First-principles data

* hydroxylated m-HfO2(-111) with terminal and bridging OH coverages of 2.3 and 2.3 nm⁻², surface O atom (bonded to 3 Hf, and to Hf of the adsorbate; 1.0 Å below the adsorbate-free surface's top heavy atom) beside the adsorbed product of the step O-H* + O-Hf(NEtMe)3* → (O)2Hf(NEtMe)2* + HNEtMe (earlier: Hf(NEtMe)4 binds at O-H and loses NEtMe as HNEtMe), coverage 0.76 per nm²: PBEsol ΔSCF on r2SCAN+rVV10 geometries (remark: its lab check passed, but had no case like this; the product may have lower forms) binding energy Eb of the oxygen 1s level with respect to the vacuum level of the surface without adsorbates (calibrated to one measured line) 535.38 eV, ΔEB(O 1s) relative to the substrate line 0.03 eV
* amorphous SiO2 after drying, with 1.4 free OH/nm² and exposed, strained Si centers, surface O atom (bonded to Si, and to Hf of the adsorbate; 0.2 Å below the adsorbate-free surface's top heavy atom) beside the adsorbed product of the step O-H* + HfCl4 → O-HfCl3* + HCl, coverage 0.69 per nm²: PBEsol ΔSCF on r2SCAN+rVV10 geometries (remark: its lab check passed, but had no case like this; one small patch, and a learned potential made the glass; the surface is metastable, as it has a lower form; the product may have lower forms) binding energy Eb of the oxygen 1s level with respect to the vacuum level of the surface without adsorbates (calibrated to one measured line) 537.67 eV, ΔEB(O 1s) relative to the substrate line -0.51 eV
* Al2O3(1-102) (α phase, clean surface): PBEsol ΔSCF on r2SCAN+rVV10 geometries O 1s core-electron binding energy (CEBE) in the slab interior at ~4 Å depth, referred to vacuum and anchored to one measured line 536.13 eV